Calculated properties

* ThCdLi₂Te₄ [P2/m]: r2SCAN volumetric mass density 6.133 g/cm3, mean NN distance 3.008 angstrom, length of lattice vector a 7.526 angstrom, lattice parameter b 4.407 angstrom, lattice constant c 7.536 angstrom, β (conventional cell) 109.8 °